Calculated properties

When ordered FrAuSe₀.₇₅S₀.₂₅ (space group Imm2) (at 4.5 GPa) is calculated with DFT (r2SCAN), the mean electronic relative permittivity is 5.131 and the long-wavelength refractive index (mean over directions) is 2.265.

When BaSiN₂ (space group I4̄2d) is calculated with PET-OMat-S (machine-learned potential), the lowest optical phonon at the zone centre (negative if imaginary) is 98.55 cm⁻¹.

We ran hybrid DFT (HSE06) on Mg₆Ga₃Si₂Ge (space group C2) (under biaxial strain of -1.6% in the (001) plane) and found that its density of states within about 0.4 eV of the Fermi level is 0.166 states/eV per atom, its energy relative to the unstrained cell is 4.656 meV/atom and its mean in-plane stress, positive in tension is -2.443 GPa.

When Fe₄Ir (space group I4/m) is calculated with hybrid DFT (HSE06), the energy of formation is -0.22 eV per atom.

We ran TPSS on strontium titanium oxide (space group R3̄c) and found that its energy of formation is -3.23 eV per atom. Experiment gives SrTiO3 (Pm-3m) a formation enthalpy of -1672.4 kJ/mol, or -3.4666 eV/atom (298 K).

We ran DFT (r2SCAN) on Na3LuO3 (space group Pm-3m) and found that its mean electron mass is 0.40 electron masses.

When Ca₄Bi₂O (space group I4/mmm) (strained +4.5% in shear between [100] and [001]) is calculated with DFT (LDA), the energy relative to the unstrained cell is 3.980 meV/atom and the shear stress is 1.137 GPa.

When Ag₆TeS₆ (space group R3̄m) is calculated with SevenNet-0 (machine-learned potential), the bulk modulus is 50 GPa.

When SrIn₂SnO₆ (space group R3̄) is calculated with HLE17 (remark: doubtful), the hole mass (harmonic mean over directions) is 2.778 m_e.

We ran hybrid DFT (HSE06) on ScTaN₂O (space group Fmm2) and found that its density is 7.067 g/cm³, its mean distance to the nearest neighbour is 1.992 Å, its lattice constant a is 7.619 Å, its lattice constant b is 7.727 Å, its lattice constant c is 8.618 Å and its mean distance from the Sc site to its 8 nearest neighbours is 2.453 Å.

We ran vdW-DF-cx on TiIrZnAl (space group F-43m) and found that its volume is 14.2 Å³ per atom.

When Pb6CdSTe6 (space group R3m) (+1.5% biaxial strain in the (0001) plane, other dimensions held) is calculated with hybrid DFT (HSE06), the mean distance to the nearest neighbour is 3.181 Å, the shortest distance from Pb to its first shell of neighbours is 3.055 Å and the longest distance from Pb to its first shell of neighbours is 3.298 Å.

When SnGeS4 (space group I-4) (+4.5% biaxial strain in the (100) plane) is calculated with hybrid DFT (HSE06), the calculated band gap is 3.20 eV.

When AuC₂N₃ (space group Cmcm) is calculated with r²SCAN+D3(BJ), the volume is 13.6 Å³ per atom.

We ran r²SCAN+rVV10 on AgCoSeS (space group Cm) and found that its volume is 18.3 Å³ per atom.

When SrMgZn₂Ge₂ (space group P3̄m1) (under biaxial strain of -2.4% in the (0001) plane) is calculated with hybrid DFT (HSE06) (remark: without LO-TO splitting), the top optical phonon is 250 cm⁻¹.